First-principles data

When the initial uptake of bis(ethylbenzene)molybdenum after the inhibitor butanethiol (100 Pa; a full layer wherever it stays) on bare TiN(100) versus amorphous SiO<sub>2</sub> with 4.1 OH per nm² (P<sub>prec</sub> = 10 Pa) is calculated with transition-state theory on optB88-vdW//r²SCAN+rVV10 (no better than guessing on published processes) (remark: r2SCAN+rVV10 missed its lab check on sticking probabilities; first steps on ideal surfaces, not a film's selectivity; one patch of a glass that a learned potential made; the limits are for a further step that takes 1 s or no time; the slab has a lower form; this approach missed its lab check on selectivity; uptake on SiO2 is rough; uptake on TiN(100) is rough), the lower limit of the base-10 logarithm of the rate of uptake on TiN(100) relative to that on SiO<sub>2</sub> at 150 °C is -49.9, the lower limit of the base-10 logarithm of the rate of uptake on TiN(100) relative to that on SiO<sub>2</sub> at 250 °C is -39.4, the lower limit of the base-10 logarithm of the rate of uptake on TiN(100) relative to that on SiO<sub>2</sub> at 350 °C is -33.1, the log10(r_TiN(100)/r_SiO<sub>2</sub>) upper bound (150 °C) is -46.7, the log10(r_TiN(100)/r_SiO<sub>2</sub>) upper bound (250 °C) is -35.1 and the log10(r_TiN(100)/r_SiO<sub>2</sub>) upper bound (350 °C) is -27.2.